r2SCAN predicts that the (11-20) facet of HPt₂Ra₂ in No. 187 has a vacuum work function of 2.42 eV.

r2SCAN predicts that ReMn5Os4 in Cmmm has a volume per atom of 13.5 Å^3/atom.

VASP (PBEsol, Makov-Payne) gives Al₄₈N₄₈ doped with tin a (+/−) transition level depth of 0.747 eV, an effective correlation energy U of -0.278 eV and an optical ionization energy of 1.95 eV.

r2SCAN gives a neutral In vacancy (V_In) in orthorhombic lanthanum indium oxide in No. 62 a net moment change per monovacancy (ΔM_vac) of 1 μB.

Our DFT code (PBEsol) gives Si: the Si(001) surface with 2 F and 1 O added, structure d024e3 an energy relative to the starting structure of -1.36 eV.

r2SCAN predicts that Cs₂Li₂O₄Si in No. 2 has a D_calc of 3.91 g/cc, an energy above the convex hull of competing phases of 44 meV atom⁻¹ and a cohesive energy of 4.61 eV/atom.

r2SCAN gives Ir₂RuZn in No. 119 a net magnetic moment μ of 0.00 Bohr magnetons per atom.

r2SCAN+rVV10 predicts that Cl₂InTl in No. 225 has a volume per atom of 27.1 Å^3/atom.

Our DFT code (PBE) gives Ti on BeTe-capped GaAs(110) (cap thickness: 3 atomic layers) an n-type Schottky barrier height of 1.05 eV, an interfacial separation energy of 0.698 J/m² and an index of interface behaviour S of 0.37.

r2SCAN predicts that ZnBe2O3 in Cmc21 has a shear modulus of 110 GPa and a Young modulus of 279 GPa.

r2SCAN gives LiMgO₁₂Ta₄ in No. 47 a D_calc of 7.50 g/cc, an energy above the convex hull of competing phases of 83 meV atom⁻¹ and a cohesive energy of 6.75 eV/atom.

r2SCAN gives Hf₅N₄Sn₂ in No. 164 a heat of formation of -1.36 eV/atom.

HSE (33% exact exchange) defect energies in mass action gives (Cu, S)-codoped ZnTe (10^17.7 and 10^17.5 cm⁻³, respectively) grown at 830 °C and an anion share of 0.8 a log10 of the hole concentration in cm⁻³ of 17.41, a log10 of the compensating charge concentration in cm⁻³ of 12.6, a log₁₀ solid solubility (cm⁻³) of 21.08 and a supersaturation expressed as a chemical potential difference of -0.836 eV.

r2SCAN gives GaInSiTe₄ in No. 82 a net magnetic moment μ of 0.00 Bohr magnetons per atom.

r2SCAN gives MgPtSi in Pnma a volume per atom of 16.0 Å^3/atom.

r2SCAN+U, scaled to measurement predicts that ordered Mg₀.₂₅Cd₀.₇₅Cl₂ in No. 164 has an Eem(Mn²⁺) from r²SCAN+U of 1.88 eV.

r2SCAN+rVV10 predicts that AlAs₄Si₂Tl in No. 12 has a calculated bandgap of 0.79 eV.

r2SCAN+rVV10 predicts that ordered CdBr₁.₅Cl₀.₅ in No. 166 has a net magnetic moment μ of 0.00 Bohr magnetons per atom.

r2SCAN+U, scaled to measurement predicts that jadeite (AlNaO₆Si₂) in No. 15 has a Mn⁴⁺ R-line energy (r²SCAN+U) of 1.80 eV.

r2SCAN predicts that Co₃Th in No. 12 (remark: the magnetic order is undecided) has a largest site-resolved magnetic moment of 1.52 μB, a saturation magnetisation μ_0M_s of 0.65 T, a Fermi-level spin polarization magnitude of 35 % and a FM stabilisation energy against the most favourable competing order of 3 meV per magnetic atom.

HSE06 predicts that ORaSZn in No. 63 has a calculated smallest valence-to-conduction band separation at the same k-point of 3.30 eV.

Our DFT code (r2SCAN) predicts that MoS2 with 5% WS2, doped with 10^20.6 cm⁻³ Ta, grown at 900 °C with anion share 0.85 and 10^−4 bar of hydrogen, annealed at 675 °C (remark: hydrogen from H2 or its compound with the anion, whichever gives it the lower chemical potential; an upper limit) has a log10 of the compensating charge concentration in cm⁻³ of 12.

r2SCAN gives In₂N₄Sc₂Zr₃ in No. 166 (without spin polarization) a heat of formation of -1.54 eV/atom.

r2SCAN gives the (10-10) facet of AlLa₃Mg₃Ni₂ in No. 189 (without spin polarization) a surface energy γ of 0.92 J/m².

PBE+U predicts that a 0.3% compressively strained Mo(100)/CaO/MnO/MgO heterostructure has a work function W of 2.47 eV, an ordering energy of 34.8 meV, a film stress–thickness product of -5.04 N/m and an interfacial separation energy of 1.60 J/m².

LDA gives MgPt2 in Fd-3m a D_calc of 13.77 g/cc and a DOS(EF) of 0.73 per eV per atom.

DD-r2SCANH with spin-orbit coupling predicts that CaO₈Si₃Zn in No. 2 has a calculated bandgap of 8.37 eV.

r2SCAN predicts that calcium dihydrogen pyrophosphate in No. 15 has a D_calc of 2.50 g/cc, an energy above the convex hull of competing phases of -9 meV atom⁻¹ and a cohesive energy of 5.11 eV/atom.

r2SCAN predicts that Ni₅Np in No. 191 has a heat of formation of -0.22 eV/atom.

r2SCAN+D4 gives CdSb2O4 in P21/m a volume per atom of 16.1 Å^3/atom.

vdW-DF3-opt2 gives the (111) facet of BiCl₆Tl in No. 5 a surface energy γ of 0.20 J/m².

r2SCAN+rVV10 gives the (112) facet of LaNi₂Si₂ in No. 139 (without spin polarization) a surface energy γ of 1.66 J/m².